First-principles data

* Mn2CrSbO6 (No. 14): r²SCAN+U computed bandgap energy 2.40 eV